r2SCAN+rVV10 predicts that SnSb₃ (R3̄m, rhombohedral) (element: Sn) has a range of ¹¹⁹Sn Mössbauer isomer shifts across sites of 0.00 mm/s and a quadrupolar splitting (QS) of tin-119 of 0.12 mm/s.
r2SCAN+rVV10 predicts that Zr₅Sn₄ (P6₃/mcm, hexagonal) (element: Sn) has a range of ¹¹⁹Sn Mössbauer isomer shifts across sites of 0.22 mm/s and a quadrupolar splitting (QS) of tin-119 of 1.42 mm/s.
r2SCAN+rVV10 predicts that chalcopyrite ZnSnP2 (I-42d) (element: Sn) has a range of ¹¹⁹Sn Mössbauer isomer shifts across sites of 0.00 mm/s and a quadrupolar splitting (QS) of tin-119 of 0.02 mm/s.